| compound | symmetry | system | theory | remark | E$_{surf}$ [J/m^2] |
|---|---|---|---|---|---|
| zinc-blende CdS | F-43m | (110) surface, 12.5 Å film | PW91 | doubtful: it includes the strain energy of another functional's geometry | 0.4 |
| clinocervantite (diantimony tetroxide) | - | (001)-oriented surface, 11.8 Å thick film | SevenNet-l3i5 (machine-learned potential) | - | 0.9 |
| Mn2AlSb | P21 | (100) surface, 4.9 Å film | GGA-PBE | - | 0.8 |
| Bi4AsTe4I | C2/m | (010) surface, 4.3 Å film | DFT-LDA | doubtful: it includes the strain energy of another functional's geometry | 0.3 |
| M'-YTaO4 | P2/c | (010) surface, 5.5 Å film | DFT-LDA | doubtful: it includes the strain energy of another functional's geometry | 1.0 |
| monoclinic gold monoselenide(010) slab | C2/m, no. 12 | 5.6 Å thick film | DFT-LDA | - | 1.0 |
| tetragonal AgNaO(110) slab | I4/mmm, no. 139 | 13.2 Å thick film | PBE+D3 | doubtful: it includes the strain energy of another functional's geometry | 0.6 |
| rhombohedral Al$_{5}$AsP$_{4}$(11$\bar{2}$0) slab | R3m, no. 160 | 3.9 Å thick film | GGA-PBE | - | 0.7 |